Computed values

Calculations on 193Ir Mössbauer spectroscopy of Mg4RhIrGe2 (#187) with r²SCAN yield a quadrupole splitting (Ir) of -0.67 mm/s, a field gradient Vzz (Ir) of -4.33 ×10²¹ V/m² and a field gradient's asymmetry (Ir) of 0.00. With r2SCAN with spin–orbit coupling, we obtain for NiRhPd (Cm) a magnetic anisotropy constant of 2.17 MJ/m³, a magnetic anisotropy energy of 0.27 meV per magnetic atom, a magnetic anisotropy field of 8.8 T, a magnetic hardness parameter of 2.65 and a bound on the energy product of 77 kJ/m³. Calculations on P41212 TeO2(101) on I4/mmm Ba2ZnN2(001) with r2SCAN+rVV10 yield an interface dipole of 3.17 eV. Calculations on LaBiCu2O2S2 (P4mm) with GW (G0W0 from r2SCAN) yield a computed band gap of 1.41 eV.